Simulation summary

We ran optB88-vdW//rev-vdW-DF2 on the Ru(0001) surface reaction step RuOF4(s) + Si(CH3)3(s) → RuOF3(s) + SiF(CH3)3(s), with (s) denoting an adsorbed surface species (remark: the same calculation in rev-vdW-DF2 missed its lab check; no saddle, as the path falls straight to the products; further bonds break past the saddle) and found that its proposed-path barrier height with the reactants adsorbed far apart as the zero of energy is 0.18 eV.
When the reaction Si3H8* + I* → SiH3SiH2SiH2* + HI* on Si-terminated NbSi2(10-12) is calculated with RPBE//rev-vdW-DF2 (remark: no saddle was found on the path), the proposed-path barrier height with the reactants adsorbed far apart as the zero of energy is 1.42 eV.
We ran optB88-vdW//rev-vdW-DF2 on the reaction Ta(CH3)3Cl2* + AlCl2* → Ta(CH3)3Cl* + AlCl3* on Al-terminated Al3Ta(110) (remark: the same calculation in rev-vdW-DF2 missed its lab check; an adsorbed state has a lower form, perhaps behind a barrier; the barrier may be too low, as DFT didn't follow the whole path; no saddle, as the path falls straight to the products) and found that its proposed-path barrier height with the reactants adsorbed far apart as the zero of energy is 0.30 eV.
We ran rev-vdW-DF2 on the reaction RhCl3* + Al* → RhCl2* + AlCl* on Rh(111) (remark: this method missed its lab check; no saddle, as the path falls straight to the products; the top lies below the separated reactants or products) and found that its proposed-path barrier height with the reactants adsorbed far apart as the zero of energy is -0.06 eV.
We ran optB88-vdW//rev-vdW-DF2 on the reaction ZnCl* + H* → Zn* + HCl* on Ir(111) (remark: the same calculation in rev-vdW-DF2 missed its lab check; no saddle was found on the path; the top lies below the separated reactants or products) and found that its proposed-path barrier height with the reactants adsorbed far apart as the zero of energy is 1.38 eV.
We ran RPBE//rev-vdW-DF2 on the reaction TiBr* + H* → Ti* + HBr* on Si-terminated TiSi(210) (axes b < c < a) (remark: no saddle, and the path may rise further) and found that its proposed-path barrier height with the reactants adsorbed far apart as the zero of energy is 2.35 eV.
When the reaction MoO2I2* + AlH2* → AlH2I* + MoO2I* on Mo(110) is calculated with rev-vdW-DF2 (remark: this method missed its lab check; no saddle, and the path may rise further), the proposed-path barrier height with the reactants adsorbed far apart as the zero of energy is 1.14 eV.
When AlBr + H → Al + HBr (all species adsorbed on W(110)) is calculated with optB88-vdW//rev-vdW-DF2 (remark: the same calculation in rev-vdW-DF2 missed its lab check; probably too high; no saddle, and the path may rise further), the proposed-path barrier height with the reactants adsorbed far apart as the zero of energy is 2.25 eV.
When the reaction SiH4* + Cl* → SiH3* + HCl* on Ru/Si-terminated CsCl-type RuSi(110) is calculated with RPBE//rev-vdW-DF2 (remark: no saddle was found on the path; the top lies below the separated reactants or products), the proposed-path barrier height with the reactants adsorbed far apart as the zero of energy is 0.58 eV.
When HBr(ads) + O(ads) → OH(ads) + Br(ads) on Si-terminated Mo3Si(110) is calculated with optB88-vdW//rev-vdW-DF2 (remark: the same calculation in rev-vdW-DF2 missed its lab check; no saddle was found on the path; the top lies below the separated reactants or products), the proposed-path barrier height with the reactants adsorbed far apart as the zero of energy is -0.09 eV.
We ran r²SCAN+rVV10//rev-vdW-DF2 on Al(CH3CH(CH2)CH3)3* + ScBr3* → Al(CH3CH(CH2)CH3)3Br* + ScBr2* on the Al/Sc-terminated Al3Sc(111) surface (remark: the same calculation in rev-vdW-DF2 missed its lab check; no saddle was found on the path) and found that its proposed-path barrier height with the reactants adsorbed far apart as the zero of energy is 1.32 eV.
We ran RPBE//rev-vdW-DF2 on the elementary step H2* + Cl* → HCl* + H* on CoSi(100) with mixed Co/Si termination (remark: no saddle was found on the path) and found that its proposed-path barrier height with the reactants adsorbed far apart as the zero of energy is 1.13 eV.
We ran r²SCAN+rVV10//rev-vdW-DF2 on the conversion of adsorbed WCl6 and adsorbed SiH3 into adsorbed WCl5 and adsorbed SiH3Cl on Si-terminated tetragonal WSi2(112) (remark: the same calculation in rev-vdW-DF2 missed its lab check; no saddle, as the path falls straight to the products) and found that its proposed-path barrier height with the reactants adsorbed far apart as the zero of energy is 0.11 eV.
We ran RPBE//rev-vdW-DF2 on the surface reaction NH3* + O* ⟶ NH2* + OH* on the N/Ti-terminated TiN(100) slab (remark: a lower minimum lies just before the saddle; no saddle was found on the path; the top lies below the separated reactants or products) and found that its proposed-path barrier height with the reactants adsorbed far apart as the zero of energy is 0.20 eV.
When the Langmuir–Hinshelwood reaction of Ta(NH2)I2* with H* yielding Ta(NH2)I* and HI* on N-terminated epsilon-TaN(10-11) is calculated with r²SCAN+rVV10//rev-vdW-DF2 (remark: the same calculation in rev-vdW-DF2 missed its lab check; a much lower path may exist; no saddle, and the path may rise further), the proposed-path barrier height with the reactants adsorbed far apart as the zero of energy is 3.03 eV.
When the step AlF* + H* ⟶ HF* + Al* on the mixed Al/Ni-terminated NiAl(110) slab is calculated with rev-vdW-DF2 (remark: this method missed its lab check; no saddle was found on the path; the top lies below the separated reactants or products), the proposed-path barrier height with the reactants adsorbed far apart as the zero of energy is 2.31 eV.